Simulation summary

With r2SCAN, with a core hole, we obtain for Sc6FeSb2 (space group P-62m) a mean EB(Sc 2p3/2) with the core hole included of 398.36 eV and a largest Sc 2p3/2 core-level shift between any two sites of 0.39 eV.